Simulation summary

Within AM05, TaNi2In [#225] is found to have a computed band gap of 0.00 eV.
Within DFT (PBEsol), Ba2In6BiSb [Amm2] (remark: without LO-TO splitting) is found to have a highest zone-center phonon of 150 cm-1.
CaAgSeCl [#166] was studied in SevenNet-0+D3(BJ) (machine-learned potential), where its shear modulus (Hill average) equals 15.23 GPa, its Young's modulus (Hill average) equals 40.52 GPa, its elastic constant C11 equals 67.08 GPa, its elastic constant C12 equals 38.15 GPa, its elastic constant C13 equals 33.00 GPa and its elastic constant C33 equals 38.45 GPa.
Within LC-ωPBE, ordered MgScMo0.5W0.5O4 [#12] (+1.5% [010] uniaxial strain) (remark: not the ground state; without LO-TO splitting) is found to have a highest zone-center phonon of 659 cm-1.
GaS [Pnnm] was studied in PBEsol on HSE06 bands + SOC, where its electron mobility at 300 K (mean over directions) equals 37.79 cm²/(V s) and its hole mobility at 300 K (mean over directions) equals 69.62 cm²/(V s). Experiment gives GaS (P63/mmc) an electron mobility of 12 cm²/(V s) (Hall mobility) and a hole mobility of 5 cm²/(V s) (single crystal, 298 K, Hall mobility, p-type, under illumination, photo-Hall effect).
Ag2CuGeTe4 [I-42m] was studied in hybrid DFT (HSE06), where its formation energy equals -0.13 eV/atom.
Within PBEsol+DMFT, MnCo4Ga3 [#166] (-3.6% isotropic strain within the (0001) plane) is found to have a largest lasting moment of a d shell in the paramagnet of 3.260 μB and a largest instantaneous moment of a d shell of 3.474 μB.
B3N2P [#119] (+4.5% [100] uniaxial strain) was studied in DFT (PBEsol), where its volume equals 7.8 Å³/atom.
Within DFT (r2SCAN), Ag3Al [#139] is found to have a computed band gap of 0.00 eV.
Within DD-r2SCANH, ordered Mg0.2Hg0.4Zn0.4Se [#119] is found to have a computed band gap of 1.28 eV.
MnRu2Sn [#123] was studied in DFT (PBEsol), where its magnetic moment equals 0.78 μB/atom.
AuCuBr6 [#148] was studied in PET-MAD-S 1.6 (machine-learned potential), where its elastic constant C11 equals 27.49 GPa, its elastic constant C12 equals 9.51 GPa, its elastic constant C13 equals 21.83 GPa, its elastic constant C33 equals 55.86 GPa and its elastic constant C44 equals 5.54 GPa.